First-principles data

crystal  space group  functional  result  lab value
zinc(II) sulfate  No. 63  r²SCAN  density 4.03 g/cm3; decomposition energy ΔEd (compound minus competing phases) -52 meV per atom; cohesive energy (E_coh) 4.20 eV per atom  ZnSO4 (Pnma): cohesive energy = 2389 kJ/mol (enthalpy of atomisation at 298.15 K); ZnSO4 (zinkosite, Pnma): density = 3.883 g/cm³ (298 K)
LaRhSi2  No. 63  r2SCAN+rVV10  density 6.45 g/cm3; decomposition energy ΔEd (compound minus competing phases) 6 meV per atom; cohesive energy (E_coh) 5.92 eV per atom; total density of states (TDOS) at EF 0.47 per eV per atom  -
potassium hexachlorotitanate(IV)  No. 162  r2SCAN+rVV10  density 2.03 g/cm3; cohesive energy (E_coh) 3.69 eV per atom  K2TiCl6 (Fm-3m): density = 2.4 g/cm³ (298 K)
LuCoSn  Pnma  r²SCAN  density 9.84 g/cm3; decomposition energy ΔEd (compound minus competing phases) 5 meV per atom; cohesive energy (E_coh) 4.55 eV per atom  -
BaPd2Si  No. 59  r²SCAN  density 6.86 g/cm3; decomposition energy ΔEd (compound minus competing phases) 8 meV per atom; cohesive energy (E_coh) 4.47 eV per atom; total density of states (TDOS) at EF 0.37 per eV per atom  -
melilite-type Sr2ZnGe2OS6  -  r²SCAN  density 3.57 g/cm3; decomposition energy ΔEd (compound minus competing phases) -40 meV per atom; cohesive energy (E_coh) 4.23 eV per atom  density = 3.61 g/cm³ (tetragonal, experimental density)
NaYSi2N4  No. 82  r²SCAN  density 4.02 g/cm3; decomposition energy ΔEd (compound minus competing phases) 61 meV per atom; cohesive energy (E_coh) 5.55 eV per atom  -
β-oxovanadium(V) phosphate  -  r²SCAN  density 3.23 g/cm3; decomposition energy ΔEd (compound minus competing phases) -72 meV per atom; cohesive energy (E_coh) 5.61 eV per atom  -
CaSn2N2  No. 164  r2SCAN+rVV10  density 5.73 g/cm3; cohesive energy (E_coh) 4.22 eV per atom  -
MgTiW3N6  P-31m  r²SCAN  density 10.36 g/cm3; cohesive energy (E_coh) 6.40 eV per atom; total density of states (TDOS) at EF 0.127 per eV per atom  -
LiPt2  No. 194  PBE  density 15.00 g/cm3; decomposition energy ΔEd (compound minus competing phases) 110 meV per atom; cohesive energy (E_coh) 4.60 eV per atom; total density of states (TDOS) at EF 0.63 per eV per atom  -
KScO2  No. 166  r²SCAN  density 3.53 g/cm3; decomposition energy ΔEd (compound minus competing phases) -108 meV per atom; cohesive energy (E_coh) 5.66 eV per atom  density = 3.46 g/cm³ (α-NaFeO2 type, powder)
W4Re2B3  I4/mcm  r²SCAN  density 17.54 g/cm3; decomposition energy ΔEd (compound minus competing phases) 34 meV per atom; cohesive energy (E_coh) 7.53 eV per atom; total density of states (TDOS) at EF 0.48 per eV per atom  -
Ni5Cu2  C2/m  r²SCAN  density 9.28 g/cm3; decomposition energy ΔEd (compound minus competing phases) 33 meV per atom; cohesive energy (E_coh) 4.40 eV per atom; total density of states (TDOS) at EF 0.94 per eV per atom  -
BaGdPt2  No. 31  r²SCAN  density 10.94 g/cm3; decomposition energy ΔEd (compound minus competing phases) 44 meV per atom; cohesive energy (E_coh) 5.40 eV per atom; total density of states (TDOS) at EF 0.52 per eV per atom  -
Heusler Ru2FeSi  -  r²SCAN  density 9.38 g/cm3; cohesive energy (E_coh) 5.94 eV per atom; total density of states (TDOS) at EF 0.51 per eV per atom  -
BiSiI  No. 156  r2SCAN+rVV10  density 5.76 g/cm3; decomposition energy ΔEd (compound minus competing phases) 257 meV per atom; cohesive energy (E_coh) 2.91 eV per atom  -
LaEr2S3F3  P4/nmm  r²SCAN  density 6.88 g/cm3; decomposition energy ΔEd (compound minus competing phases) 39 meV per atom  -
alpha-lithium boronitride  -  r2SCAN+rVV10  density 1.80 g/cm3; decomposition energy ΔEd (compound minus competing phases) -201 meV per atom; cohesive energy (E_coh) 4.44 eV per atom  Li3BN2 (α, tetragonal, P42212): density = 1.747 g/cm³ (calculated from X-ray cell)
Li2ThN2  No. 164  r²SCAN  density 7.00 g/cm3; decomposition energy ΔEd (compound minus competing phases) -114 meV per atom; cohesive energy (E_coh) 4.95 eV per atom  Li2ThN2 (P-3): density = 6.98 g/cm³ (X-ray density)
Ca3NiCu2  No. 63  PBE  density 3.63 g/cm3; decomposition energy ΔEd (compound minus competing phases) 6 meV per atom; cohesive energy (E_coh) 3.07 eV per atom; total density of states (TDOS) at EF 0.55 per eV per atom  -
KNaMg2H6  No. 225  r²SCAN  density 1.63 g/cm3; cohesive energy (E_coh) 2.26 eV per atom  -
perovskite barium zirconium trisulfide  -  r2SCAN+rVV10  density 4.34 g/cm3; decomposition energy ΔEd (compound minus competing phases) -32 meV per atom; cohesive energy (E_coh) 5.65 eV per atom  -
K6Na4Ba2O7  No. 164  r²SCAN  density 3.27 g/cm3; decomposition energy ΔEd (compound minus competing phases) 36 meV per atom; cohesive energy (E_coh) 3.28 eV per atom  -
LiLu2Pd  Fm-3m  r²SCAN  density 9.30 g/cm3; cohesive energy (E_coh) 4.02 eV per atom; total density of states (TDOS) at EF 0.788 per eV per atom  -
CeRh6Si4  P-6m2  r²SCAN  density 9.05 g/cm3; decomposition energy ΔEd (compound minus competing phases) -44 meV per atom; cohesive energy (E_coh) 6.06 eV per atom; total density of states (TDOS) at EF 0.37 per eV per atom  -
BaBe2Si2O7  No. 31  r²SCAN  density 4.01 g/cm3; decomposition energy ΔEd (compound minus competing phases) -43 meV per atom; cohesive energy (E_coh) 6.40 eV per atom  BaBe2Si2O7 (barylite, Pna21): density = 4.038 g/cm³ (calculated from X-ray cell)
LaGdAc2O6  No. 6  r²SCAN  density 8.31 g/cm3; decomposition energy ΔEd (compound minus competing phases) 32 meV per atom; cohesive energy (E_coh) 6.82 eV per atom  -
AcAgSi  No. 109  r²SCAN  density 7.82 g/cm3; cohesive energy (E_coh) 4.23 eV per atom; total density of states (TDOS) at EF 0.625 per eV per atom  -
BaZrMo2S6  P-6  r²SCAN  density 4.37 g/cm3; decomposition energy ΔEd (compound minus competing phases) 30 meV per atom; cohesive energy (E_coh) 5.16 eV per atom  -
Pb5Zn2F14  No. 2  r²SCAN  density 7.56 g/cm3; cohesive energy (E_coh) 3.94 eV per atom  -
La3Pd4  R-3  r2SCAN+rVV10  density 8.66 g/cm3; decomposition energy ΔEd (compound minus competing phases) 6 meV per atom; cohesive energy (E_coh) 5.19 eV per atom; total density of states (TDOS) at EF 0.59 per eV per atom  -